{"formula": "pseudomorphic Pb overlayer on clean ZrN(100)", "xc": "r2SCAN+rVV10", "biaxial misfit strain relative to the film's own fcc (100) plane (tensile positive) [%]": -7.6}
{"formula": "bare (111) face of Pt", "case": "one impact of a neutral 6.8 eV Xe atom, incident at 30° from the normal, on a line that passes 0.41 Å from Pt at the top and 0.81 Å from Pt 2.3 Å below the top, slab at 0 K, depths below the host's highest atom, negative above it", "xc": "r2SCAN molecular dynamics", "remark": "one trajectory, not a mean", "kinetic energy carried by the projectile 1.3 fs into the trajectory [eV]": 6.85, "kinetic energy carried by the projectile 24 fs into the trajectory [eV]": 6.90, "kinetic energy carried by the projectile 44.4 fs into the trajectory [eV]": 6.89, "kinetic energy carried by the projectile 65 fs into the trajectory [eV]": 6.61, "kinetic energy carried by the projectile 86.5 fs into the trajectory [eV]": 4.83, "kinetic energy carried by the projectile 101.9 fs into the trajectory [eV]": 1.20}